With r²SCAN, we obtain for a Zn atom (bonded to 4 O; 3.68 Å from the defect) at an O vacancy (charge 0; the missing O was bonded to 3 In and 1 Zn; nearest metals In at 2.1 Å, In at 2.1 Å, Zn at 2.6 Å, In at 2.9 Å and Zn at 3.7 Å) in amorphous InGaZnO_x (In/Ga/Zn molar ratio 10/1/1) (remark: such values missed their lab check; a learned potential made the glass) a QCC C_Q for Zn-67 of 22.2 MHz and an electric field gradient asymmetry parameter of 0.77.